Simulation summary

* Ta(CH<sub>3</sub>)<sub>2</sub>* on Al-terminated Al<sub>3</sub>Ta(110): rev-vdW-DF2 minimum Ta(ads)-Ta(surf) bond distance 2.73 Å, shortest adsorbate-to-substrate Ta–Al bond distance 2.85 Å, length of the Ta–C bond in the adsorbed state 2.17 Å, max. C-H bond length (adsorbate) 1.11 Å